| Crystal | Symmetry | System | Functional | Remark | Result | lab value |
|---|---|---|---|---|---|---|
| tantalum(IV) carbide (TaC) | - | (110) thin film, about 9 Å thick, with Nb for the outermost Ta | r²SCAN | - | workfunction 3.74 eV | - |
| InAlO3 | R3c | (11-20) surface plane, 5.2 Å film | PBEsol | - | conduction band minimum below the vacuum level 4.81 eV | - |
| monoclinic InGaO3 | - | - | HSE06@PBE | - | calculated energy band gap 3.38 eV | band gap = 3.3 eV (β-Ga2O3 type, approximate) |
| YSc2N3 | Immm | (010) surface, 9.4 Å film | PBEsol | - | conduction band minimum below the vacuum level 3.32 eV | - |
| ScAl3O6 | R3 | neutral aluminum monovacancy (V_{Al}) (site 2 of 3), 40-atom cell, from the pure elements | PBE | - | defect formation enthalpy ΔHf 11.25 eV | - |
| Cu2InAlO4 | P-3m1 | neutral In vacancy, 32-atom cell | PBE | - | highest spin magnetic moment among all atomic sites 0.272 μ_B | - |
| Ga4Al2As3NP2 | C2 | - | PET-OMAD-S (machine-learned potential) | - | incompressibility 82 GPa | - |
| titanium orthosilicate (TiSiO4) | Cmmm | (0 1 0) surface plane, 12.7 Å film | PBE | - | VBM depth below vacuum 7.64 eV | - |
| In2Ga2AlAs5 | R3m | - | PBE | - | lattice constant a 4.184 Å; cell parameter along the c axis 51.43 Å | - |
| ScIn2GaO6 | R3 | neutral indium monovacancy (V_{In}) (site 2 of 2), 40-atom cell, from the pure elements | PBE | doubtful: it includes the strain energy of another functional's geometry | defect formation enthalpy ΔHf 7.37 eV | - |
| Sn5Sb | Cm | (0 1 0) surface plane, 6.0 Å film | MACE-MPA-0 (machine-learned potential) | - | surface formation energy 0.26 J m-2 | - |
| InGa5N6 | R3 | S substituting for N (site 2 of 4), 1 in 12 | SevenNet-l3i5+D3(BJ) (machine-learned potential) | - | ΔE_sub 0.27 eV | - |
| Ga3SbAs2 | P3m1 | - | PET-OMat-S+D3(BJ) (machine-learned potential) | - | volume per atom 24.9 A^3/atom | - |
| diamond-cubic germanium | Fd-3m | (0 0 1) surface plane, 5.8 Å film, hydrogen-capped | HSE06 | - | calculated minimum direct band gap 2.650 eV | - |
| zinc-blende gallium monophosphide | - | (1 1 0) surface plane, 11.7 Å film | PET-OMat-S+D3(BJ) (machine-learned potential) | - | surface formation energy 1.03 J m-2 | surface energy = 1.5 J/m² (single crystal, (110) face, indentation bend fracture) |
| Zr3CN2 | Immm | (0 1 0) surface plane, 4.6 Å film | PBE | - | workfunction 2.42 eV | - |
| Mg3Sn | Cmmm | - | PBEsol | - | N(E) within ~0.4 eV of EF 0.390 states/eV per atom; isotropic shear modulus μ (Hill approximation) 24.23 GPa; polycrystalline Young's modulus (Hill) 61.92 GPa; highest Gamma-point phonon wavenumber of the calculated cell 258.3 cm^-1 | - |
| Ga2SeS | - | neutral antisite gallium on the selenium sublattice (Ga_{Se}) in a sheet, 32-atom cell | PBEsol | - | calculated largest gap near EF 0.640 eV; calculated energy gap between occupied and unoccupied states 0.000 eV | - |
| HfZrS4 | P-1 | - | PBE+D3(BJ) | - | theoretical density 5.069 g/cm3; mean nearest-neighbour (NN) spacing 2.542 Å; average bond length from Zr to its 6 closest atoms 2.557 Å | - |
| bcc wolfram | - | (1 1 0) surface plane, 6.7 Å film | revPBE | - | calculated energy band gap 0.00 eV | bulk W (Im-3m): band gap = 0 eV (a metal, no gap) |
| TaWGe2Si2 | Amm2 | (0 1 0) surface plane, 7.0 Å film | PBEsol | - | mean nearest-neighbour (NN) spacing 2.576 Å; slab thickness d between the centres of the outermost atoms 5.236 Å; shortest nearest-neighbor distance 2.486 Å | - |
| BaSrSnTiO6 | Pmmm | - | HSEsol | doubtful: the step to a band edge, which was taken from another method's bands, may not hold here | calculated energy band gap 4.19 eV | - |
| B11 ZrAg | - | (0 0 1) surface plane, 19.6 Å film | LDA | - | N(E) within ~0.2 eV of EF 0.883 states/eV per atom | - |
| WFeCo2P2 | Pmn2_1 | - | PBE | doubtful: it includes the strain energy of another functional's geometry | ΔEf -0.44 eV per atom | - |